{"compound": "monoclinic ordered PtGe0.5Si0.5(210) slab", "space_group": "P2_1/m, #11", "method": "PBEsol", "work function [eV]": 5.06}
{"compound": "triclinic Rb4Ag2H3I4F5(11-1) slab", "space_group": "P1, #1", "method": "r2SCAN+rVV10", "surface formation energy [J/m²]": 0.26}
{"compound": "rhombohedral CaCu2Te2", "space_group": "R-3m, #166", "method": "optB86b-vdW", "mass density [g cm⁻³]": 5.86, "energy relative to competing phases [meV/atom]": 94}
{"compound": "La4CuAl3O12", "space_group": "P-1", "method": "r²SCAN", "V/N [Å³/atom]": 11.1}
{"compound": "cubic ZrP", "space_group": "Fm-3m, #225", "method": "r2SCAN+rVV10", "formation energy per atom [eV atom⁻¹]": -1.53}
{"compound": "α-La2S3", "method": "r2SCAN+rVV10", "elongation of the Wulff shape": 1.01, "equilibrium morphology flatness": 1.05, "Wulff area fraction of the main facet family [%]": 26, "average surface energy of the equilibrium crystal shape [J/m²]": 0.85, "formation energy of a 5 nm nanoparticle [eV atom⁻¹]": -2.361, "sphericity (Wulff construction)": 0.93}
{"compound": "orthorhombic Zr4Si5Se", "space_group": "Cmcm, #63", "method": "r²SCAN", "net spin moment [μB/atom]": 0.00}
{"compound": "rhombohedral Cu19Sn20I", "space_group": "R-3m, #166", "method": "r2SCAN+rVV10", "mass density [g cm⁻³]": 8.05, "energy relative to competing phases [meV/atom]": 27, "cohesive energy per atom [eV atom⁻¹]": 3.74, "electronic density of states at the Fermi level N(E_F) [per eV per atom]": 0.32}
{"compound": "CuNi2Se6", "space_group": "P21/c", "system": "(10-2) surface", "method": "r²SCAN", "hydrogen adsorption energy calculated with the r²SCAN functional [eV]": 0.31, "ΔE_ads(CO) at the r²SCAN level [eV]": -0.81, "r2SCAN adsorption energy of H relative to that of CO [eV]": 1.13}
{"compound": "pyrochlore Gd2Ti2O7", "system": "ion: Cu, by: interstitial, directions: 1", "method": "r2SCAN (on a learned potential's structures, which DFT didn't relax again where its forces were small, with any size correction from that potential's own relaxations)", "migration energy E_m of Cu_i along the easiest route [eV]": 1.36}
{"compound": "K2ZnS2", "space_group": "Ibam", "system": "(130) surface", "method": "r²SCAN", "surface formation energy [J/m²]": 0.30}
{"compound": "cubic MgB12", "space_group": "Fm-3m, #225", "method": "G0W0 from r2SCAN", "theoretical E_g (G0W0) [eV]": 1.10}
{"compound": "monoclinic IrPd11Au4Sn12Sb4(100) slab", "space_group": "Cm, #8", "method": "r²SCAN", "surface formation energy [J/m²]": 0.83}
{"compound": "Ge2TeSe", "space_group": "R-3m", "method": "G0W0 from r2SCAN", "theoretical E_g (G0W0) [eV]": 0.47}
{"compound": "trigonal BaMg2Bi2(11-20) slab", "space_group": "P-3m1, #164", "method": "r²SCAN", "surface formation energy [J/m²]": 0.53}
{"compound": "monoclinic LiNi5O6", "space_group": "C2/m, #12", "method": "r²SCAN", "formation energy per atom [eV atom⁻¹]": -1.29}